DFT results

Task: estimate the r²SCAN result for the (112̄0) surface of ordered Sc₀.₅Ga₀.₅N (#156) (6.7 Å film).
Answer: electron affinity (EA) 2.2 eV